Simulation summary

formula & space group & case & method & remark & result \\
\hline
zinc-blende gallium arsenide & F-43m & Mo_Ga center, charge -1, no free-carrier scattering & PBEsol (partly with r2SCAN force constants) + T-matrix and Boltzmann transport & the same calculation in r2SCAN missed its lab check on dopants that give free carriers; the defect's scattering is probably a little low; the change in the bonds probably reaches beyond the atoms calculated; from a small supercell, whose images affect the defect strongly; sensitive to a small gap between the defect's levels & threshold defect concentration (lowering the lattice thermal conductivity at 300 K by 10%) 3.4e+19 cm⁻³; threshold defect concentration (lowering the lattice thermal conductivity at 300 K by 50%) 6.2e+20 cm⁻³ \\
AlSb (aluminum antimonide) & F-43m & Si_Al center, charge +1, no free-carrier scattering & r2SCAN + T-matrix and Boltzmann transport & this method missed its lab check on dopants that give free carriers; the defect's scattering is probably a little low & threshold defect concentration (lowering the lattice thermal conductivity at 300 K by 10%) 3e+19 cm⁻³; threshold defect concentration (lowering the lattice thermal conductivity at 300 K by 50%) 5.5e+20 cm⁻³ \\
zinc-blende silicon carbide & - & Cr_Si center, charge +2, no free-carrier scattering & r2SCAN + T-matrix and Boltzmann transport & this method missed its lab check on dopants that give free carriers; the defect's scattering is probably a little low; may not be converged in the phonon mesh & threshold defect concentration (lowering the lattice thermal conductivity at 300 K by 10%) 7.6e+18 cm⁻³; threshold defect concentration (lowering the lattice thermal conductivity at 300 K by 50%) 1.4e+20 cm⁻³ \\
zinc-blende GeSi & F-43m & interstitial W, ordered model, neutral & r2SCAN + T-matrix and Boltzmann transport & this method missed its lab check; the real, disordered material conducts heat much less well & threshold defect concentration (lowering the lattice thermal conductivity at 300 K by 10%) 1.7e+18 cm⁻³; threshold defect concentration (lowering the lattice thermal conductivity at 300 K by 50%) 2.1e+19 cm⁻³ \\
zinc-blende AlP & F-43m & Mg on Al's site, charge -1, no free-carrier scattering & PBEsol (partly with r2SCAN force constants) + T-matrix and Boltzmann transport & the same calculation in r2SCAN missed its lab check on dopants that give free carriers; the defect's scattering is probably a little low & threshold defect concentration (lowering the lattice thermal conductivity at 300 K by 10%) 2.6e+19 cm⁻³; threshold defect concentration (lowering the lattice thermal conductivity at 300 K by 50%) 4.6e+20 cm⁻³ \\
beta-silicon nitride & - & silicon-site vanadium, charge -1, 2 unpaired electrons, no free-carrier scattering, averaged over directions & r2SCAN + T-matrix and Boltzmann transport & this method missed its lab check on dopants that give free carriers; the defect's scattering is probably a little low; leaves out scattering by the defect's spin or reorientation; this method makes the pure crystal's conductivity far too high; a defect's relative effect may be much too large & threshold defect concentration (lowering the lattice thermal conductivity at 300 K by 10%) 3.9e+18 cm⁻³; threshold defect concentration (lowering the lattice thermal conductivity at 300 K by 50%) 5.9e+19 cm⁻³ \\
cubic diamond (carbon) & - & Si_i center, neutral, 2 unpaired electrons & HSE06 (partly with r2SCAN force constants) + T-matrix and Boltzmann transport & the same calculation in r2SCAN missed its lab check; leaves out scattering by the defect's spin or reorientation; from a small supercell, whose images affect the defect strongly & threshold defect concentration (lowering the lattice thermal conductivity at 300 K by 10%) 1.1e+18 cm⁻³; threshold defect concentration (lowering the lattice thermal conductivity at 300 K by 50%) 1.6e+19 cm⁻³ \\
rock-salt magnesium oxide & - & As_Mg center, charge +1, no free-carrier scattering & HSE06 (partly with r2SCAN force constants) + T-matrix and Boltzmann transport & the same calculation in r2SCAN missed its lab check on dopants that give free carriers; the defect's scattering is probably a little low & threshold defect concentration (lowering the lattice thermal conductivity at 300 K by 10%) 4.3e+19 cm⁻³; threshold defect concentration (lowering the lattice thermal conductivity at 300 K by 50%) 6.1e+20 cm⁻³ \\
α-alumina & R-3c & F_i center, charge -1, no free-carrier scattering, averaged over directions & HSE06 (partly with r2SCAN force constants) + T-matrix and Boltzmann transport & the same calculation in r2SCAN missed its lab check on dopants that give free carriers; the defect's scattering is probably a little low & threshold defect concentration (lowering the lattice thermal conductivity at 300 K by 10%) 5.3e+19 cm⁻³ \\
monoclinic HfO2 & P21/c & Si on Hf's site, charge -2, no free-carrier scattering, averaged over directions & PBEsol (partly with r2SCAN force constants) + T-matrix and Boltzmann transport & the same calculation in r2SCAN missed its lab check on dopants that give free carriers; the defect's scattering is probably a little low; the host's anharmonic force constants fit less well than usual & threshold defect concentration (lowering the lattice thermal conductivity at 300 K by 10%) 4.9e+19 cm⁻³; threshold defect concentration (lowering the lattice thermal conductivity at 300 K by 50%) 6.9e+20 cm⁻³ \\
ZnInGaO4 (indium gallium zinc oxide) & R3m & Al_In center, ordered model, neutral, averaged over directions & r2SCAN + T-matrix and Boltzmann transport & this method missed its lab check; the real, disordered material conducts heat much less well & threshold defect concentration (lowering the lattice thermal conductivity at 300 K by 10%) 1.4e+20 cm⁻³ \\
c-boron nitride & - & In_B center, neutral & HSE06 (partly with r2SCAN force constants) + T-matrix and Boltzmann transport & the same calculation in r2SCAN missed its lab check; from a small supercell, whose images affect the defect strongly & threshold defect concentration (lowering the lattice thermal conductivity at 300 K by 10%) 2.5e+18 cm⁻³; threshold defect concentration (lowering the lattice thermal conductivity at 300 K by 50%) 4.6e+19 cm⁻³ \\
diamond cubic silicon & - & Mo_i center, neutral & PBEsol (partly with r2SCAN force constants) + T-matrix and Boltzmann transport & the same calculation in r2SCAN missed its lab check; from a small supercell, whose images affect the defect strongly & threshold defect concentration (lowering the lattice thermal conductivity at 300 K by 10%) 4.9e+18 cm⁻³; threshold defect concentration (lowering the lattice thermal conductivity at 300 K by 50%) 7.5e+19 cm⁻³ \\
zinc-blende gallium phosphide & - & Mg_i center, charge +2, no free-carrier scattering & r2SCAN + T-matrix and Boltzmann transport & this method missed its lab check on dopants that give free carriers; the defect's scattering is probably a little low & threshold defect concentration (lowering the lattice thermal conductivity at 300 K by 10%) 1e+19 cm⁻³; threshold defect concentration (lowering the lattice thermal conductivity at 300 K by 50%) 1.5e+20 cm⁻³ \\
wurtzite aluminum nitride & P63mc & Sr_Al center, charge -1, no free-carrier scattering, averaged over directions & PBEsol (partly with r2SCAN force constants) + T-matrix and Boltzmann transport & the same calculation in r2SCAN missed its lab check on dopants that give free carriers; the defect's scattering is probably a little low & threshold defect concentration (lowering the lattice thermal conductivity at 300 K by 10%) 1.8e+18 cm⁻³; threshold defect concentration (lowering the lattice thermal conductivity at 300 K by 50%) 4e+19 cm⁻³ \\
beta-gallium oxide & - & H_i center, charge +1, no free-carrier scattering, averaged over directions & r2SCAN + T-matrix and Boltzmann transport & this method missed its lab check on dopants that give free carriers; the defect's scattering is probably a little low & threshold defect concentration (lowering the lattice thermal conductivity at 300 K by 10%) 1.8e+20 cm⁻³ \\
cubic indium arsenide & F-43m & Mg_In center, charge -1, no free-carrier scattering & r2SCAN + T-matrix and Boltzmann transport & this method missed its lab check on dopants that give free carriers; the defect's scattering is probably a little low; the change in the bonds probably reaches beyond the atoms calculated; the host's gap nearly or wholly closes in this functional & threshold defect concentration (lowering the lattice thermal conductivity at 300 K by 10%) 2.4e+19 cm⁻³; threshold defect concentration (lowering the lattice thermal conductivity at 300 K by 50%) 3.7e+20 cm⁻³ \\
zinc-blende AlAs & F-43m & Se on As's site, charge +1, no free-carrier scattering & HSE06 (partly with r2SCAN force constants) + T-matrix and Boltzmann transport & the same calculation in r2SCAN missed its lab check on dopants that give free carriers; the defect's scattering is probably a little low; the change in the bonds probably reaches beyond the atoms calculated & threshold defect concentration (lowering the lattice thermal conductivity at 300 K by 10%) 7.8e+19 cm⁻³ \\
tetragonal rutile tin dioxide & - & Hf_Sn center, neutral, averaged over directions & r2SCAN + T-matrix and Boltzmann transport & this method missed its lab check & threshold defect concentration (lowering the lattice thermal conductivity at 300 K by 10%) 4.2e+19 cm⁻³; threshold defect concentration (lowering the lattice thermal conductivity at 300 K by 50%) 8.4e+20 cm⁻³ \\
cubic indium phosphide & F-43m & Si_i center, charge +2, no free-carrier scattering & HSE06 (partly with r2SCAN force constants) + T-matrix and Boltzmann transport & the same calculation in r2SCAN missed its lab check on dopants that give free carriers; the defect's scattering is probably a little low & threshold defect concentration (lowering the lattice thermal conductivity at 300 K by 10%) 3.3e+18 cm⁻³; threshold defect concentration (lowering the lattice thermal conductivity at 300 K by 50%) 5.3e+19 cm⁻³ \\
germanium-I & - & Si_i center, neutral & HSE06 (partly with r2SCAN force constants) + T-matrix and Boltzmann transport & the same calculation in r2SCAN missed its lab check; from a small supercell, whose images affect the defect strongly & threshold defect concentration (lowering the lattice thermal conductivity at 300 K by 10%) 8.1e+18 cm⁻³; threshold defect concentration (lowering the lattice thermal conductivity at 300 K by 50%) 1.4e+20 cm⁻³ \\
c-indium oxide & - & Cu_In center, S6-symmetric In site, neutral, 2 unpaired electrons & r2SCAN + T-matrix and Boltzmann transport & this method missed its lab check; leaves out scattering by the defect's spin or reorientation & threshold defect concentration (lowering the lattice thermal conductivity at 300 K by 10%) 2.7e+20 cm⁻³ \\
cubic BAs & F-43m & Ga on B's site, neutral & r2SCAN + T-matrix and Boltzmann transport & this method missed its lab check & threshold defect concentration (lowering the lattice thermal conductivity at 300 K by 10%) 5.6e+17 cm⁻³; threshold defect concentration (lowering the lattice thermal conductivity at 300 K by 50%) 6.4e+18 cm⁻³ \\
c-boron phosphide & - & Sb_B center, neutral & HSE06 (partly with r2SCAN force constants) + T-matrix and Boltzmann transport & the same calculation in r2SCAN missed its lab check; rough, as its electronic state depends on the k-points & threshold defect concentration (lowering the lattice thermal conductivity at 300 K by 10%) 1.7e+18 cm⁻³; threshold defect concentration (lowering the lattice thermal conductivity at 300 K by 50%) 2.5e+19 cm⁻³ \\